DFT results

PBEsol gives MgCd2Se3 (Cc) a lowest optical phonon at the zone centre (negative if imaginary) of 35.40 cm⁻¹.

HSE06 predicts that YAuOSe (Cmme) (remark: without LO-TO splitting) has a highest zone-center phonon of 494 cm-1.